DFT results

compound, case, theory, remark, thermodynamic threshold (T = 0 K) [eV]
dissociative ionization of gaseous ZnFBr into ZnBr + F⁺ + 2 e⁻ by electron impact, -, PBE0-D3(BJ)//ωB97X-D3(BJ), not checked against measurements, 22.38
electron-induced dipolar dissociation of gaseous SiF₂ClBr into Br⁻ and SiF₂Cl⁺, -, PBE0-D3(BJ)//ωB97X-D3(BJ), not checked against measurements, 9.47
gas-phase DEA pathway from HfF₃(NH₃) to F plus a HfF₂(NH₃)⁻ ion consisting of weakly bound subunits, -, PBE0-D3(BJ)//ωB97X-D3(BJ), not checked against measurements, 6.49
gas-phase dissociative ionization e⁻ + BEt2Cl → BEtCl⁺ + C2H5 + 2 e⁻, -, PBE0-D3(BJ)//ωB97X-D3(BJ), not checked against measurements, 10.82
gas-phase ion-pair formation e⁻ + Ir(C5Me5)(cod) → Ir(cod)⁺ + C5Me5⁻ + e⁻, "cod: 1,5-cyclooctadiene", PBE0-D3(BJ)//ωB97X-D3(BJ), not checked against measurements, 9.58
gas-phase ion-pair formation e⁻ + SiMeCl → SiCl⁺ + CH3⁻ + e⁻, -, B2GP-PLYP-D3(BJ)//ωB97X-D3(BJ), not checked against measurements, 10.36
gas-phase dissociative electron attachment e⁻ + GeCl2(NHMe2) → GeCl(NHMe2) + Cl⁻, -, ωB97M-V//ωB97X-D3(BJ), not checked against measurements, 0.62
dissociative electron capture by LiBr yielding Li⁻ + Br in the gas phase, -, B2GP-PLYP-D3(BJ)//ωB97X-D3(BJ), not checked against measurements, 3.69
electron-induced dipolar dissociation of gaseous HfH₂F₂ into H⁻ and HfHF₂⁺, -, PBE0-D3(BJ)//ωB97X-D3(BJ), not checked against measurements, 10.40
the gas-phase dissociative electron attachment e⁻ + GeCl2Br2 → GeCl2Br⁻ + Br, -, B2GP-PLYP-D3(BJ)//ωB97X-D3(BJ), not checked against measurements, -0.66
dissociative ionization of gaseous SiH₄ into SiH₃ + H⁺ + 2 e⁻ by electron impact, -, ωB97M-V//ωB97X-D3(BJ), not checked against measurements, 17.37
electron-induced dipolar dissociation of gaseous IrF₃Cl into Cl⁻ and IrF₃⁺, -, ωB97M-V//ωB97X-D3(BJ), "not checked against measurements; includes a large, rough spin-orbit shift; a ground state's spin is unsure", 10.03
F⁺ + La + 2e⁻ channel in the electron ionization of gas-phase LaF, -, CCSD(T)//ωB97X-D3(BJ), "not checked against measurements; includes a large, rough spin-orbit shift; spin-contaminated; an atom's spin-orbit lowering may be too small", 23.94
gas-phase dissociative ionization e⁻ + Ru(acac)3 → Ru(acac)2⁺ + acac + 2 e⁻, acac: acetylacetonato, B2GP-PLYP-D3(BJ)//ωB97X-D3(BJ), not checked against measurements, 9.75
the gas-phase dissociative electron attachment e⁻ + Mo(CO)3(PF3) → Mo(CO)3 + PF3⁻, -, PBE0-D3(BJ)//ωB97X-D3(BJ), not checked against measurements, 1.70
the gas-phase dissociative electron attachment e⁻ + GaCl(NMe2) → GaCl⁻ + NMe2, -, B2GP-PLYP-D3(BJ)//ωB97X-D3(BJ), not checked against measurements, 0.75